Compound  Space group  Method  Enthalpy of mixing ΔH$_{mix}$ from the Fm$\bar{3}$m end members PtIn$_{2}$ and PtGa$_{2}$ [meV per atom]
Pt2InGa3  Pn-3m  r²SCAN  54.94